DFT results

- Mo2Au2CO2 (R-3m), (0001) surface: DFT (PBEsol) surface energy 0.0 J/m²
- Zn4Ba4Ge19 (R3c), P(Ge) center: the study of a defect (r²SCAN, against HSE06's band edges) defect's formation energy in mid-gap, under the growth that favours it -0.35 eV